Simulation summary

A neutral Ga vacancy in Ni5Cu2Ga [I4/mmm] (32-atom cell, from the pure elements) was studied in DFT-r2SCAN, where its defect formation energy equals 3.0 eV.
A neutral Sr vacancy in BaSrBiAt [#160] (28-atom cell, from the pure elements) was studied in DFT-r2SCAN, where its defect formation energy equals 3.8 eV.